Computed values

Formula  Space group  Functional  Remark  NLO coefficient d33 [pm/V]  NLO coefficient d12 [pm/V]  NLO coefficient d11 [pm/V]  NLO coefficient d32 [pm/V]  NLO coefficient d31 [pm/V]  NLO coefficient d13 [pm/V]
MgZn2Se3  Cc  r2SCAN  signs depend on the cell's orientation  -16.9  -11.3  11.2  8.10  7.67  0.01